DFT results

interstitial Cu at the In0.25Ga0.75As/GaAs(001) interface, 0.78×10¹⁴ per cm² by r2SCAN meta-GGA => segregation energy E_seg from the GaAs interior -0.12 eV, segregation energy E_seg from the In0.25Ga0.75As interior 0.09 eV
interstitial Cl atom at the interface between C54-TiSi2(111) and the Si(001) substrate, 1.12×10¹⁴ per cm² by HSE06 hybrid DFT (remark: another sort of site lies lower; a lone dopant may differ; an idealized interface; the same calculation in r2SCAN failed its lab check) => dopant segregation energy (interface minus Si bulk) -2.84 eV, impurity segregation energy at the interface with respect to bulk TiSi2 (C54) -5.17 eV, ΔE(Si → C54-TiSi2) for the dopant, bulk to bulk 2.33 eV, electron Schottky barrier height shift, doped minus undoped 0.06 eV
interfacial phosphorus impurity on silicon lattice sites, NiSi2(110) on Si(110), 1.59×10¹⁴ per cm² by HSE06 hybrid DFT (remark: a nearly equal site gives another shift; an idealized interface; the same calculation in r2SCAN failed its lab check) => dopant segregation energy (interface minus Si bulk) -0.61 eV, segregation energy E_seg from the NiSi2 interior -0.79 eV, ΔE for impurity transfer (bulk Si → bulk NiSi2) 0.18 eV, electron Schottky barrier height shift, doped minus undoped -0.34 eV
As-doped Sc3Si5(11-20)/Si(001) interface (As on Si site), 1.12×10¹⁴ per cm² by r2SCAN meta-GGA (remark: an idealized interface; this method failed its lab check) => dopant segregation energy (interface minus Si bulk) -1.21 eV, segregation energy E_seg from the Sc3Si5 interior -0.41 eV, ΔE for impurity transfer (bulk Si → bulk Sc3Si5) -0.80 eV, electron Schottky barrier height shift, doped minus undoped 0.04 eV
Bi in place of Si at the interface of Ti5Si3(10-11) on Si(001), 0.56×10¹⁴ per cm² by r2SCAN meta-GGA (remark: another sort of site lies lower; the contact is strongly strained; an idealized interface; this method failed its lab check) => dopant segregation energy (interface minus Si bulk) -0.69 eV, segregation energy E_seg from the Ti5Si3 interior -1.24 eV
N-doped Ti5Si3(10-11)/Si(001) interface (N on Si site), 1.69×10¹⁴ per cm² by r2SCAN meta-GGA (remark: another sort of site lies lower; the contact is strongly strained; an idealized interface; this method failed its lab check) => dopant segregation energy (interface minus Si bulk) -4.53 eV, segregation energy E_seg from the Ti5Si3 interior -3.57 eV, ΔE for impurity transfer (bulk Si → bulk Ti5Si3) -0.96 eV
Si(001)/CoSi2(001) heterointerface of the sevenfold type with Sn atoms occupying Si sites, 0.84×10¹⁴ per cm² by r2SCAN meta-GGA (remark: the contact is strongly strained; an idealized interface; this method failed its lab check) => dopant segregation energy (interface minus Si bulk) 0.09 eV, segregation energy E_seg from the CoSi2 interior -0.86 eV
interstitial H at the C49-TiSi2(021)/Si(110) interface, 1.19×10¹⁴ per cm² by HSE06 hybrid DFT (remark: the contact is strongly strained; an idealized interface; the same calculation in r2SCAN failed its lab check) => dopant segregation energy (interface minus Si bulk) -1.81 eV, segregation energy E_seg referenced to C49-TiSi2 bulk (negative = favors interface) -1.03 eV, partitioning energy of the impurity between C49-TiSi2 and Si, referenced to bulk Si -0.78 eV
Cl as an interstitial at the interface of NiSi2(001) on Si(001), 0.84×10¹⁴ per cm² by r2SCAN meta-GGA (remark: another sort of site lies lower; an idealized interface; this method failed its lab check) => dopant segregation energy (interface minus Si bulk) -1.82 eV, segregation energy E_seg from the NiSi2 interior -4.65 eV, electron Schottky barrier height shift, doped minus undoped 0.13 eV
Br as an interstitial at the interface of Si0.5Ge0.5 on Ge(001), 1.55×10¹⁴ per cm² by r2SCAN meta-GGA (remark: the alloy is an ordered stand-in) => dopant segregation energy (interface minus Ge bulk) -0.09 eV, segregation energy E_seg from the Si0.5Ge0.5 interior -0.06 eV, ΔE for impurity transfer (bulk Ge → bulk Si0.5Ge0.5) -0.02 eV
Pt in place of Ni at the interface of NiSi(001) on Si(001), 1.12×10¹⁴ per cm² by r2SCAN meta-GGA (remark: the contact is strongly strained; an idealized interface; this method failed its lab check) => segregation energy E_seg from the NiSi interior -0.27 eV
interfacial B occupying an Ge-or-Si site in the PtSi(110)/Si0.5Ge0.5(111) contact, 1.25×10¹⁴ per cm² by r2SCAN meta-GGA (remark: an idealized interface; this method failed its lab check) => segregation energy E_seg from the Si0.5Ge0.5 interior -0.54 eV, segregation energy E_seg from the PtSi interior -0.92 eV, solute energy within PtSi referenced to that within Si0.5Ge0.5 0.38 eV
Sb_Si substitutional defect at the C54 TiSi2(311)/Si(111) interface, 1.3×10¹⁴ per cm² by HSE06 hybrid DFT (remark: the contact is strongly strained; the reference site may not be converged; an idealized interface; the same calculation in r2SCAN failed its lab check) => dopant segregation energy (interface minus Si bulk) -0.92 eV, impurity segregation energy at the interface with respect to bulk TiSi2 (C54) -0.47 eV, ΔE(Si → C54-TiSi2) for the dopant, bulk to bulk -0.45 eV
substitutional Mg on Ge or Si sites at the Si0.5Ge0.5/Si(001) interface, 1.69×10¹⁴ per cm² by HSE06 hybrid DFT (remark: the alloy is an ordered stand-in) => dopant segregation energy (interface minus Si bulk) -0.53 eV, segregation energy E_seg from the Si0.5Ge0.5 interior 0.06 eV, ΔE for impurity transfer (bulk Si → bulk Si0.5Ge0.5) -0.59 eV
interfacial germanium impurity on silicon lattice sites, NiSi(001) on Si(001), 1.12×10¹⁴ per cm² by HSE06 hybrid DFT (remark: the contact is strongly strained; an idealized interface; the same calculation in r2SCAN failed its lab check) => dopant segregation energy (interface minus Si bulk) -0.08 eV, segregation energy E_seg from the NiSi interior -0.46 eV, ΔE for impurity transfer (bulk Si → bulk NiSi) 0.38 eV
Se in place of Si at the interface of MoSi2(001) on Si(110), 1.59×10¹⁴ per cm² by r2SCAN meta-GGA (remark: the contact is strongly strained; the reference site may not be converged; an idealized interface; this method failed its lab check) => dopant segregation energy (interface minus Si bulk) -1.47 eV, segregation energy E_seg from the MoSi2 interior -1.57 eV, ΔE for impurity transfer (bulk Si → bulk MoSi2) 0.11 eV
B in place of Ge at the interface of GeO2 on Ge(111), 1.79×10¹⁴ per cm² by HSE06 hybrid DFT (remark: an idealized interface; this method failed its lab check) => dopant segregation energy (interface minus Ge bulk) -1.81 eV
P-doped PtGe2(100)/Ge(001) interface (P on Ge site), 1.55×10¹⁴ per cm² by r2SCAN meta-GGA (remark: the contact is strongly strained; the reference site may not be converged; a lone dopant may differ; an idealized interface; this method failed its lab check) => dopant segregation energy (interface minus Ge bulk) -1.16 eV, segregation energy E_seg from the PtGe2 interior -0.22 eV, ΔE for impurity transfer (bulk Ge → bulk PtGe2) -0.93 eV
Ge/Si(110) heterostructure with an interfacial Ge or Si atom replaced by P, 1.59×10¹⁴ per cm² by r2SCAN meta-GGA => dopant segregation energy (interface minus Si bulk) 0.03 eV, dopant segregation energy (interface minus Ge bulk) -0.07 eV, solute energy difference (germanium interior minus silicon interior) 0.10 eV
Se in place of As at the interface of Au(001) on GaAs(001), 0.78×10¹⁴ per cm² by r2SCAN meta-GGA (remark: the reference site may not be converged; an idealized interface; this method failed its lab check on Si and Ge) => segregation energy E_seg from the GaAs interior -0.76 eV
P substituting for Ge or Si at the C49-TiSi2(010)/Si0.5Ge0.5(001) interface, 1.62×10¹⁴ per cm² by HSE06 hybrid DFT (remark: the reference site may not be converged; an idealized interface; the same calculation in r2SCAN failed its lab check) => segregation energy E_seg from the Si0.5Ge0.5 interior -1.81 eV, segregation energy E_seg referenced to C49-TiSi2 bulk (negative = favors interface) -1.08 eV, ΔE_part = E_bulk(C49-TiSi2) − E_bulk(Si0.5Ge0.5) -0.73 eV
Sc substituting for Al or Ga at the AlAs/GaAs(001) interface, 1.56×10¹⁴ per cm² by r2SCAN meta-GGA => segregation energy E_seg from the GaAs interior -0.12 eV, segregation energy E_seg from the AlAs interior 0.04 eV, solute energy within AlAs referenced to that within GaAs -0.16 eV, change in the band discontinuities ΔEv and ΔEc (AlAs minus GaAs) 0.05 eV
Si0.5Ge0.5/Si(111) heterojunction with Cl incorporated interstitially at the interface, 0.65×10¹⁴ per cm² by r2SCAN meta-GGA (remark: the alloy is an ordered stand-in) => dopant segregation energy (interface minus Si bulk) -0.33 eV, segregation energy E_seg from the Si0.5Ge0.5 interior 0.06 eV
NiSi(100)/Si(111) interface with Hf substituted for Ni, 0.65×10¹⁴ per cm² by r2SCAN meta-GGA (remark: another sort of site lies lower; the contact is strongly strained; an idealized interface; this method failed its lab check) => segregation energy E_seg from the NiSi interior -0.99 eV